Simulation summary

InGa2AlP4 (space group P-42m, #111); PBE0; computed minimum direct band gap: 2.876 eV
Rb2Cu2TiS4 (space group P42/mcm, #132), +1% biaxial strain in the (001) plane, other dimensions held; hybrid DFT (HSE06); computed minimum direct band gap: 3.018 eV
MgCd2Te3 (space group Imm2, #44); HSEsol; computed minimum direct band gap: 2.027 eV
Hf3ZrO8 (space group P-4m2); GW (G0W0@PBE); computed minimum direct band gap: 6.062 eV
chalcopyrite CuBSe2 (space group I-42d), -0.5% biaxial strain in the (100) plane; DFT (PBEsol); computed minimum direct band gap: 1.322 eV
PbGeS2O8 (space group R-3m, #166); DFT (r2SCAN); computed minimum direct band gap: 3.702 eV
Y3La3Ta2O14 (space group C2); DFT (PBEsol); computed minimum direct band gap: 3.783 eV
C10H6S2 (space group P-1), at 1.5 GPa; vdW-DF-cx; computed minimum direct band gap: 2.361 eV
RbCdCl2Br (space group P4/mmm), on the lattice of CsCdCl2Br; BLYP; computed minimum direct band gap: 1.264 eV
In4GaAsSb4 (space group Imm2); hybrid DFT (HSE06); computed minimum direct band gap: 0.180 eV
In2Ga3Al3As8 (space group P3m1), -1.6% biaxial strain in the (10-10) plane; hybrid DFT (HSE06); computed minimum direct band gap: 1.139 eV
Rb2Na2Cu2SbP (space group Pm); rev-vdW-DF2+U; computed minimum direct band gap: 1.032 eV